Computed values

Compound & Space group & Functional & Computed band gap [eV] \\
\hline
ordered CdTe0.5Se0.25S0.25 & I-4 & r²SCAN+rVV10 & 1.1 \\
CaB2C2 & I4/mcm & DFT-HSE06 & 1.0 \\